## added oxygen atom in amorphous Zr₄₁Si₁₁N₄₈, average over structural realizations, tunnelling omitted
r2SCAN + harmonic transition-state theory results
remark: not checked against measurements; a most stable site has a host atom moved to another place, and a lower one may have been missed; the glass itself settled at a site, which makes this unsure; leaves out a cell with no converged saddle; for H in metallic glasses such barriers are mostly above the measured ones; a learned potential made the glass; may be off by several orders of magnitude
log10 of the diffusivity in m²/s (25 °C): -50.7
log10 of the diffusivity in m²/s (100 °C): -41.8
log10 of the diffusivity in m²/s (400 °C): -26.1

## GaN(101̄0) (clean surface), O atom (bonded to H and O, and to Ga of the surface) of intact adsorbed H2O2, coverage 1.01 × 10¹⁴ cm⁻²
r2SCAN ΔSCF on r2SCAN+rVV10 geometries results
remark: not checked against measurements; at best metastable, as a reacted form is lower; less sure, as electrons probably drifted into a level that the hole pulls down
core-level O 1s binding-energy shift (relative to O bonded to H and O in gaseous H2O2): -1.31 eV
final-state (screening) part of the O 1s shift (relative to O bonded to H and O in gaseous H2O2): -3.08 eV

## silicon (111) surface terminated with one OH group per outermost atom, band of the antisymmetric deformation of CH3 bonded to Si (6 modes per cell) at the reacting site after the step O-H* + SiMe3(NMe2) → O-SiMe3* + HNMe2, 1.2 nm² per periodic cell
r2SCAN+rVV10 results
remark: an idealized termination; the product may have lower forms
harmonic wavenumber (intensity-weighted mean): 1460 cm-1
harmonic wavenumber with D in place of H: 1053 cm-1

## zinc-blende GaP in F-43m, Ag on Ga's site, in its lowest form at each charge
DFT (r2SCAN) results
remark: the spin is unsure; not checked against measurements
lowest principal value of the elastic dipole (positive if it expands the crystal) (charge 0): -0.5 eV
middle principal value of the elastic dipole (positive if it expands the crystal) (charge 0): 0.5 eV
highest principal value of the elastic dipole (positive if it expands the crystal) (charge 0): 6.9 eV

## baddeleyite-type hafnium oxide, Hf-site Co, q = -2, S = 3/2, without phonon–carrier scattering, orientational average
HSE06 (partly with r2SCAN force constants) + T-matrix and Boltzmann transport results
remark: the same calculation in r2SCAN missed its lab check on dopants that give free carriers; the defect's scattering is probably a little low; leaves out scattering by the defect's spin or reorientation; the host's anharmonic force constants fit less well than usual
lattice thermal conductivity at 300 K (1e17 defects/cm³): 13.1 W/(m K)
lattice thermal conductivity at 300 K (1e18 defects/cm³): 13.0 W/(m K)
lattice thermal conductivity at 300 K (1e19 defects/cm³): 12.8 W/(m K)
lattice thermal conductivity at 300 K (1e20 defects/cm³): 11.3 W/(m K)
lattice thermal conductivity at 300 K (1e21 defects/cm³): 6.52 W/(m K)

## an extra Ir atom in amorphous AlN, charge +3, Fermi level at mid-gap, mean over cells' lowest sites
DD-PBE0 on r2SCAN geometries results
remark: not checked against measurements; a learned potential made the glass; charge or spin leaves the guest in some cells
solution energy (against a free Ir atom): -1.70 eV

## Ru(PF₃)₅* → Ru(PF₃)₄* + PF₃* on Ru(0001) precovered with 5.0 O atoms/nm², slab cell with a surface area of 1.59 nm²
rev-vdW-DF2 results
remark: this method missed its lab check on clean surfaces' barriers; the barrier may be too high, as the path starts above the reactants' lowest state; the clean surface's value is doubtful; further bonds break past the saddle
energy of the transition state less that on the clean surface, both relative to the gas: 0.99 eV

## reaction Ni(CH2CHCH2)(Cp)* → Ni(CH2CHCH2)* + (Cp)* on Ni/Si-terminated NiSi(111) precovered with 7.8 Ni per nm², slab cell with a surface area of 1.16 nm²
r2SCAN+rVV10//rev-vdW-DF2 results
remark: the same calculation in rev-vdW-DF2 missed its lab check on clean surfaces' barriers; only an estimate, as no saddle converged
energy of the transition state relative to the gas-phase reactant: -4.15 eV